DFT results

[r2SCAN] Ni3PtSi4 (Pm), (100) surface, ending in Si over 2 Ni and, on the other side, ending in Si over NiPt, Si and Si: average surface energy of the two slab faces = 2.16 J m-2, isotropic part of the mean tensile surface stress = 2.3 N/m
[HSE06] AgInS2 (R-3m), In on S's site (remark: further charges may be stable): ε(+2/+3) − Ev = 0.82 eV, Ec − ε(+2/+3) = 0.09 eV, ε(+1/+2) − Ev = 0.87 eV, Ec − ε(+1/+2) = 0.04 eV, ε(0/+1) − Ev = 0.90 eV, Ec − ε(0/+1) = 0.01 eV
[r2SCAN+rVV10 with HSE06 band edges] Al2InAs3 (Cc), As_Al defect, Wyckoff position 4a at (0.0, 0.42, 1), chemical potentials most favourable to the defect: formation energy with the Fermi level at midgap = 1.67 eV
[HSE06] cinnabar-type HgSe, Br_Se defect (remark: further charges may be stable): ε(0/+1) − Ev = 1.41 eV, Ec − ε(0/+1) = 0.01 eV
[r2SCAN] (0 0 1) ZnHg2O3 surface (Cmc21), a half layer of O termination above Zn and, on the other side, a half layer of O termination above 2 O: average surface energy of the two slab faces = 0.59 J m-2, isotropic part of the mean tensile surface stress = 0.2 N/m
[HSE06] monoclinic HfO2, Lu_Hf-N_O associate (remark: the host may rearrange around Lu_Hf–N_O(+3); the host may rearrange around Lu_Hf–N_O(+2)): ε(+2/+3) − Ev = 1.44 eV, Ec − ε(+2/+3) = 4.24 eV
[r2SCAN+rVV10] (1 0 0) CsAlN4H8 surface (P4/n), H termination above NH: outward relaxation of surface H atoms relative to the slab center = 0.07 angstrom
[r2SCAN with HSE06 band edges] AlCu2BSe4 (I-4), B_Al defect: ε(-2/0) − Ev = 2.38 eV, Ec − ε(-2/0) = 0.25 eV
[r2SCAN] Sm2Mn12P7 (P-6), (21-30) surface, ending in Mn over MnP, Mn, P, Mn, MnP, Mn, Mn and SmMnP and, on the other side, ending in Mn over SmP: average surface energy of the two slab faces = 1.51 J m-2, isotropic part of the mean tensile surface stress = 0.1 N/m
[r2SCAN] (02-21) Rb3H6TeO6Cl3 surface (R-3c), H termination above O, H (out of HCl), HO2 (out of RbHO2) and Te, from the bulk band edges: ionization potential (IP) = 6.85 eV
[r2SCAN+rVV10 with HSE06 band edges] Mg3HgTe4 (P-43m), Te on Hg's site (remark: further charges may be stable): 300 K emission peak width (FWHM) for capture of a CBM electron by the +1 charge state = 0.40 eV
[r2SCAN with HSE06 band edges] Sr2P2S6 (P21/c), Br on S's site, site 4e at 0.36 0.5 0.26: number of singly occupied orbitals in the +1 charge state = 0.00, number of singly occupied orbitals in the 0 charge state = 1, number of singly occupied orbitals in the -1 charge state = 0.00